Computed values

1. a shorted capacitor of polar (Pca21) Hf0.5Zr0.5O2 (001) between Ti-ended TiN(111) electrodes, 8 cation planes thick, ordered alloy, rock-salt TiN strained to fit the film, abrupt single-domain model, polarization counted from cubic fluorite, polarized from bottom to top, with one O vacancy between cation planes 2 and 3 from the bottom, on a site that is threefold in the bulk, one per 79 Å², neutral cell: r2SCAN+rVV10 (remark: not checked against measurements; the film became distorted at an interface) vacancy creation energy referred to O2 at 0 K, with no correction 6.82 eV, number of electrons donated by the defect to the bottom electrode's own atoms (Bader analysis) 0.05, Bader electron transfer from the defect to the top electrode atoms -0.01